Computed values

rev-vdW-DF2 on r2SCAN+rVV10 geometries gives one O atom on free-standing monolayer h-BN with a four-atom hole (one N and its three neighbours) whose 6 rim atoms are replaced by O (remark: r2SCAN+rVV10 missed the one such barrier measured; the top is that of leaving the landing site, not of the opening itself; assumes that the spin changes freely; changing places with one of the sheet's atoms may be far easier; partly strain, at r2SCAN+rVV10's lattice constant) a barrier to pass through the sheet from where it lands of 2.19 eV.
r2SCAN+rVV10 gives individual Zr atom on a free-standing 1H-MoSe$_2$ monolayer in which O occupies one Se site of the upper Se plane (remark: not checked against measurements; the top is a crossing of two electronic states; a trap on the path costs more to leave; from below, a trap on the path costs more to leave; the highest hop lies on one face, not in the crossing) a barrier to pass through the sheet from where it lands (from above) of 1.43 eV and a barrier to pass through the sheet from where it lands (from below) of 0.18 eV.
HSE06-D3(BJ) on r2SCAN+rVV10 geometries gives one selenium atom on suspended defect-free monolayer 1H-WSe$_2$ (remark: r2SCAN+rVV10 missed the one such barrier measured; bonds of the sheet break open; new bonds form within the sheet; the atom probably desorbs more easily than it passes; the top is a crossing of two spin states, not a saddle; changing places with one of the sheet's atoms may be far easier; partly strain, at r2SCAN+rVV10's lattice constant) a barrier to pass through the sheet from where it lands of 5.07 eV.
rev-vdW-DF2 on r2SCAN+rVV10 geometries gives GaSe monolayer, free-standing, with one top-side Se point vacancy and one Pb atom (remark: not checked against measurements; from below, a trap on the path costs more to leave; assumes that the spin changes freely) a barrier to pass through the sheet from where it lands (from above) of 1.99 eV and a barrier to pass through the sheet from where it lands (from below) of 0.85 eV.
RPBE on r2SCAN+rVV10 geometries predicts that a single Cr adatom on free-standing pristine monolayer 1H-MoS$_2$ under 2% biaxial tensile strain (remark: not checked against measurements; assumes that the spin changes freely) has a barrier to pass through the sheet from where it lands of 1.79 eV.
r2SCAN+rVV10 predicts that one silicon atom on defect-free free-standing single-layer hexagonal BN (remark: r2SCAN+rVV10 missed the one such barrier measured; bonds of the sheet break open; the atom probably desorbs more easily than it passes; assumes that the spin changes freely) has a barrier to pass through the sheet from where it lands of 5.47 eV.
RPBE on r2SCAN+rVV10 geometries gives InSe monolayer, free-standing, with one top-side Se point vacancy and one Zr atom (remark: not checked against measurements; from below, a trap on the path costs more to leave; leaving the opening costs more) a barrier to pass through the sheet from where it lands (from above) of 0.76 eV and a barrier to pass through the sheet from where it lands (from below) of 0.92 eV.
RPBE on r2SCAN+rVV10 geometries predicts that lone tungsten atom on a free-standing one-layer 1T-TiS$_2$ membrane with one missing S atom in the top face (remark: not checked against measurements; a lower path may be missing; a trap on the path costs more to leave; assumes that the spin changes freely) has a barrier to pass through the sheet from where it lands (from above) of 0.80 eV and a barrier to pass through the sheet from where it lands (from below) of 1.13 eV.
rev-vdW-DF2 on r2SCAN+rVV10 geometries gives one S atom on free-standing monolayer h-BN with a four-atom hole (one N and its three neighbours) (remark: r2SCAN+rVV10 missed the one such barrier measured; bonds of the sheet break open; the top is no saddle, but the path's highest minimum; only between two bound sites, not for getting free; leaving the opening costs more; partly strain, at r2SCAN+rVV10's lattice constant) a barrier to pass through the sheet from where it lands of 0.00 eV and a barrier to pass through the sheet from its deepest site of 0.03 eV.
HSE06+rVV10 on r2SCAN+rVV10 geometries gives individual Sb atom on a free-standing 1H-MoTe$_2$ membrane with a single-atom Mo vacancy (remark: not checked against measurements; a trap on the path costs more to leave; leaving the opening costs more) a barrier to pass through the sheet from where it lands of 0.85 eV.
HSE06+rVV10 on r2SCAN+rVV10 geometries gives a single Na adatom on freestanding graphene with one C vacancy, lattice expanded 4% in both in-plane directions (remark: not checked against measurements) a barrier to pass through the sheet from where it lands of 3.93 eV.